First-principles data

reaction As(SiH$_3$)$_2$(g) + e⁻ → As(SiH$_3$)(g) + SiH$_3$⁺(g) + 2e⁻ | ωB97M-V//ωB97X-D3(BJ) (remark: not checked against measurements) | thermochemical threshold energy at 0 K 10.66 eV